First-principles data

compound & case & method & remark & E$_{B}$(Hf 4f7/2) (adsorbate-free surface E$_{vac}$ = 0, calibrated to one experimental line) [eV] \\
\hline
hydroxylated monoclinic HfO2(-111), with 2.3 terminal OH, 2.3 bridging OH and 2.3 H2O per nm² & surface Hf atom (bonded to 6 O, and to N of the adsorbate; 1.9 Å below the adsorbate-free surface's top heavy atom) beside the adsorbed product of the step O-H* + Zr(NMe2)4 → O-Zr(NMe2)3* + HNMe2, coverage 0.76 per nm² & PBEsol ΔSCF on r²SCAN+rVV10 geometries & its lab check passed, but had no case like this; its calibration, in a metal, may not carry over; the product may have lower forms; less sure for a transition metal in a compound & 20.74 \\